## Zn3Cd2MgO6 [Pm]
r2SCAN results
unit cell dimension a: 5.721 Å
unit-cell edge length b: 3.314 Å
lattice parameter c: 8.332 Å

## (110)-oriented GaAgAuSc surface [F-43m], d_slab = 9.2 Å
r2SCAN results
mean nearest-neighbour (NN) spacing: 2.694 Å
film thickness (nucleus to nucleus): 8.264 Å
shortest nearest-neighbor distance: 2.634 Å

## fergusonite lanthanum niobate [C2/c], Ta incorporated on the La sublattice, 1 out of 4
r²SCAN+D3(BJ) results
net magnetic moment of the simulation cell (spin only): 2 μ_B
maximum spin magnetic moment on a single atom: 0.502 μ_B

## BaFe4Sb12 [Im-3], neutral Sb-on-Fe antisite, 34-atom cell, from the pure elements
AM05 results
remark: doubtful: it includes the strain energy of another functional's geometry
formation enthalpy: 0.94 eV

## RaSr3S4 [Cmmm]
r²SCAN+rVV10 results
calculated widest DOS gap near the Fermi level E_F: 2.692 eV
calculated electronic gap between occupied and empty levels: 2.692 eV

## chalcopyrite silver indium sulfide
mBJ results
calculated widest DOS gap near the Fermi level E_F: 1.496 eV
calculated electronic gap between occupied and empty levels: 1.496 eV
experimental value: band gap 1.9 eV (chalcopyrite, 298 K, low-temperature form)

## InScTe2 [R3m], Bi incorporated on the Te sublattice (site 1 of 2), 1 out of 14
SG4 results
remark: doubtful: it includes the strain energy of another functional's geometry
substitutional energy: 1.35 eV

## CdBa2B2O6, slab cut parallel to the (100) plane, roughly 8 Å in thickness, outermost Ba sites occupied by Ca
HSE12s results
calculated smallest valence-to-conduction band gap at the same k-point: 4.325 eV

## InAl5N3P3 [P3m1]
HSE06 results
mean density of states in a window of roughly ±0.4 eV centred on E_F: 0.049 states/eV per atom

## Ir2VNb [P4/mmm]
PBEsol results
mean atomic volume: 14.5 Å3/atom

## Mo6NbTi [P4/mmm], neutral Ti vacancy defect, 32-atom simulation cell
r2SCAN results
mean radial displacement of the defect's first coordination shell (positive outward): -0.054 Å
greatest distance moved by any host atom: 0.054 Å

## (100)-oriented NiNbSi2 surface [P4/nmm], d_slab = 3.5 Å
HISS results
net magnetization: 0.00 μB per atom

## RhNi4 [I4/mmm], (110) surface, 3.6 Å film
PBEsol results
mean density of states in a window of roughly ±0.2 eV centred on E_F: 1.883 states/eV per atom
near-E_F spin polarization: -55.80 %
maximum spin magnetic moment on a single atom: 0.916 μ_B

## Cr3W13 [Amm2]
HSEsol results
mean density of states in a window of roughly ±0.4 eV centred on E_F: 0.362 states/eV per atom

## SrMgAu2Ga2 [P-3m1], (10-10) surface, 3.9 Å film
PBEsol results
surface formation energy: 1.12 J m-2

## Ta3TeI7 [P63mc], sheet, 1 layer
r²SCAN+D3(BJ)+SOC results
remark: doubtful
hole conductivity effective mass (directional harmonic mean): 1.834 mₑ

## SnZnAgZr [Pmmm], Ge incorporated on the Sn sublattice, 1 out of 8
LDA results
remark: doubtful: it includes the strain energy of another functional's geometry
substitutional energy: -0.15 eV

## HfBaSe3 [Cmcm]
rMS-RPBEl results
calculated widest DOS gap near the Fermi level E_F: 0.488 eV
calculated electronic gap between occupied and empty levels: 0.488 eV

## Cr2CuSe4 [I41/amd], Bi incorporated on the Cu sublattice, 1 out of 4
r2SCAN results
remark: doubtful: it includes the strain energy of another functional's geometry
substitutional energy: 0.85 eV

## (101)-oriented Ga2MoTi2 surface [P4/mbm], d_slab = 12.1 Å
vdW-DF-cx results
work function Φ: 3.72 eV

## chalcopyrite AgAlS2 [I-42d], Ta substituting for Ag, 1 in 10
r2SCAN results
substitutional energy: 3.41 eV

## potassium bismuth sulfide (KBiS2) [P-3m1], (10-10) face, d_slab = 7.0 Å
sX-LDA results
electron affinity χ: 3.64 eV

## AlK3O3 [C2/m], Ge incorporated on the Al sublattice, 1 out of 4
SevenNet-l3i5+D3(BJ) (machine-learned potential) results
substitutional energy: 3.01 eV

## (110)-oriented SnCoIrSc surface [F-43m], d_slab = 8.9 Å
mTASK results
work function Φ: 3.50 eV

## Ga4V2Zr [I4/mmm]
PET-OMat-S (machine-learned potential) results
K_0: 123 GPa

## 2H-niobium diselenide
rVV10 results
mean density of states in a window of roughly ±0.4 eV centred on E_F: 0.753 states/eV per atom

## CuNiV2 [P4/mmm], neutral antisite Cu on the Ni sublattice, 36-atom simulation cell
PBEsol results
mean density of states in a window of roughly ±0.4 eV centred on E_F: 1.021 states/eV per atom

## RbLiBr2 [Immm]
r²SCAN+rVV10 results
calculated electronic band gap: 4.79 eV

## FeB [Cmcm], Mn substituting for Fe, 1 in 12
PBEsol+DMFT results
largest paramagnetic-state d-shell local moment at long times: 1.509 μ_B
maximum instantaneous local moment of a d shell: 2.301 μ_B

## Al5Mo [R-3c], vanadium incorporated on the Mo sublattice, 1 out of 8
r²SCAN+SOC results
mean density of states in a window of roughly ±0.4 eV centred on E_F: 0.236 states/eV per atom

## Na2MnSnSe4 [I-4], Ga substituting for Sn, 1 in 4
DD-PBE0 results
calculated widest DOS gap near the Fermi level E_F: 1.256 eV
net magnetic moment of the simulation cell (spin only): 1 μ_B
maximum spin magnetic moment on a single atom: 4.278 μ_B

## C49 zirconium disilicide, Mn incorporated on the Si sublattice (next to 2 Si and 6 Zr), 1 out of 36
AM05 results
mean density of states in a window of roughly ±0.4 eV centred on E_F: 0.265 states/eV per atom
near-E_F spin polarization: 1.81 %
net magnetic moment of the simulation cell (spin only): 3.525 μ_B
maximum spin magnetic moment on a single atom: 3.060 μ_B